Calculated properties

TiO2, As migration by the interstitial mechanism, anatase, charge +5
functional: RPA+ on r2SCAN's orbitals
remark: this method missed its lab check
migration barrier in all three dimensions: 1.78 eV

polar orthorhombic HfO2, Si interstitial migration, charge state +4
functional: r²SCAN
remark: this method missed its lab check
migration barrier along [0 0 1]: 1.78 eV